Computed values

## Ti2RhAu3 [No. 99]
PET-OMat-S (machine-learned potential) results
E_f: -0.53 eV per atom

## ordered Sn0.5Ge0.5O2 [No. 65]
MACE-MPA-0 (machine-learned potential) results
E_f: -1.76 eV per atom

## SnMoO4 [No. 109]
BEEF-vdW results
remark: doubtful: it includes the strain energy of another functional's geometry
E_f: -1.71 eV per atom

## Ba2NiPtRu2Ge4 [No. 115], 1 + 1 superlattice
DFT (PBEsol) results
E_f: -0.55 eV per atom

## BaSrNi2Zn2Ge4 [C222]
DFT (LDA) results
remark: doubtful: it includes the strain energy of another functional's geometry
E_f: -0.44 eV per atom

## WNi4 [No. 71]
DFT (r2SCAN) results
E_f: 0.05 eV per atom

## Ni2BC [No. 38], 3 + 3 superlattice
PET-OMat-S (machine-learned potential) results
E_f: 0.19 eV per atom

## LaBrClI [No. 2], 2 + 2 superlattice
MACE-MPA-0 (machine-learned potential) results
E_f: -2.16 eV per atom

## PdAg2Au2 [No. 47], 1 + 1 superlattice
optB86b-vdW results
remark: doubtful: it includes the strain energy of another functional's geometry
E_f: -0.08 eV per atom

## SrRhNiBiSb [No. 129], 1 + 1 superlattice
TPSS results
remark: doubtful: it includes the strain energy of another functional's geometry
E_f: -0.49 eV per atom

## ordered CaCd0.5Zn0.5SeS [No. 6], 2 + 2 superlattice
DFT (r2SCAN) results
E_f: -1.40 eV per atom

## GeSeS [No. 14], 2 + 2 superlattice
rev-vdW-DF2 results
E_f: -0.30 eV per atom

## NaAgCdSeS [P3m1], 2 + 2 superlattice
PET-OMAD-S (machine-learned potential) results
E_f: -0.58 eV per atom

## CaYPd4Si2P2 [Pmn21], 2 + 2 superlattice
DFT (r2SCAN) results
E_f: -0.98 eV per atom

## D022 TaAl3 [I4/mmm]
PET-OMAD-S (machine-learned potential) results
E_f: -0.31 eV per atom
experimental value: formation enthalpy -95.3 kJ/mol (298 K, Knudsen effusion mass spectrometry)

## YScN2 [P4/nmm], 2 + 2 superlattice
DFT (PBEsol) results
E_f: -1.93 eV per atom